Simulation summary

Formula, Symmetry, Case, Method, Remark, Result
orthorhombic K2TaNbO6, Imm2, ε_biax = +1% in the (010) plane, HSE06, -, theoretical smallest valence-to-conduction band gap at the same k-point 3.583 eV
orthorhombic B4P3Sb, Amm2, "+1.5% strain along [001], no Poisson relaxation", HSE06, -, theoretical smallest valence-to-conduction band gap at the same k-point 1.293 eV
monoclinic BaAs, C2/m, -, PBEsol, -, V/N 32.0 Å³ per atom
WVN2, P-6, -, PBEsol, -, wavenumber of the lowest-lying optical phonon at the Brillouin zone centre (negative if imaginary) 167.1 cm-1; basal-plane resistivity due to electron-phonon scattering at 300 K 13.47 micro-ohm cm; phonon-limited resistivity along the c axis at 300 K 10.14 micro-ohm cm; electron-phonon coupling strength λ 0.385; electronic MFP λe (T = 300 K) 7.238 nm
rhombohedral AlLaAg2, R-3m, -, HSE06, -, K0 64 GPa
orthorhombic V3In, Cmmm, -, SevenNet-l3i5 (machine-learned potential), doubtful: the cell is unstable against strain in DFT, isotropic shear modulus μ (Hill approximation) 30.90 GPa; polycrystalline Young's modulus (Hill) 87.35 GPa; isotropic Poisson ratio (VRH) 0.413; isotropic aggregate VP 5.412 km s⁻¹; polycrystalline transverse sound velocity 2.079 km s⁻¹; Debye temperature ΘD from the average sound velocity 281.3 K
orthorhombic La3TaO7, Cmcm, keeping the Y3TaO7 lattice, PBEsol, -, "wavenumber of the lowest-lying optical phonon at the Brillouin zone centre (negative if imaginary) 58.38 cm-1; orientationally averaged electronic relative permittivity εr,∞ 5.032; directionally averaged long-wavelength refractive index 2.243"
Rb2AuCuSe2, C2/m, +2% uniaxial strain along [001], SevenNet-0 (machine-learned potential), -, V/N 35.0 Å³ per atom
cubic FeGa, Pm-3m, keeping the FeAl lattice, PBEsol, -, density of states within about 0.2 eV of the Fermi energy 1.147 states/eV per atom; average Fermi velocity 2.837 10⁵ m/s; DOS spin polarization near EF -72.63 %; largest atomic spin magnetic moment 0.706 μ_B
tetragonal Mg4AuGa, I422, -, PET-OMat-S (machine-learned potential), -, V/N 20.5 Å³ per atom
orthorhombic Ti3Ta6MoW2, Immm, -, SOGGA, -, density of states within about 0.4 eV of the Fermi energy 1.170 states/eV per atom
trigonal Pb2SiGe3, P3m1, -, PET-OMat-S (machine-learned potential), without LO-TO splitting, ω_max(Γ) 295 cm-1
trigonal Sr3FeNb2O9, P-3m1, -, r²SCAN, -, wavenumber of the lowest-lying optical phonon at the Brillouin zone centre (negative if imaginary) 40.70 cm-1
KPN2, Fd-3m, -, HSE06, -, V/N 12.7 Å³ per atom
half-Heusler NbIrGe, -, -, PET-OMat-S (machine-learned potential), -, wavenumber of the lowest-lying optical phonon at the Brillouin zone centre (negative if imaginary) 191.3 cm-1
trigonal Lu2HfN3, P-3m1, -, r2SCAN+SOC, -, density of states within about 0.2 eV of the Fermi energy 0.161 states/eV per atom
rhombohedral AlB6N4P3, R3m, ε_biax = +3% in the (0001) plane, r²SCAN, -, a 3.035 angstrom; c lattice constant 50.47 angstrom; density 2.979 g/cc; mean nearest-neighbour distance 1.689 angstrom; shortest B nearest-neighbour distance 1.518 angstrom; maximum distance from B to its first-shell neighbors 1.948 angstrom
cubic Y4O, Pm-3m, -, PBEsol, -, density 5.311 g/cc; mean nearest-neighbour distance 2.642 angstrom; a 4.880 angstrom; average first-shell bond length around the Y site 3.113 angstrom
monoclinic K2SnHfSe4, P2/m, +2.25% shear deformation between [100] and [010], PBEsol, -, theoretical VBM–CBM gap 0.00 eV
trigonal Zn6Se5S, P31m, -, PET-MAD-S 1.6 (machine-learned potential), -, K0 63 GPa
monoclinic AgAl3, C2/c, keeping the CuAl3 lattice, AM05, -, density of states within about 0.2 eV of the Fermi energy 0.347 states/eV per atom
monoclinic Y6C3Se2S, C2/m, ε_biax = +1.5% in the (001) plane, r2SCAN+D3(BJ)-ATM, -, V/N 20.1 Å³ per atom
monoclinic NaLiSrBr4, Cm, -, r²SCAN, doubtful, hole eff. mass (directional harmonic avg.) 3.119 m₀
monoclinic ZnAl2SiN4, Pm, -, HSE06, -, density 4.071 g/cc; mean nearest-neighbour distance 1.807 angstrom; a 4.979 angstrom; lattice constant b 3.052 angstrom; c lattice constant 5.461 angstrom; lattice parameter β (conventional cell) 90.28 °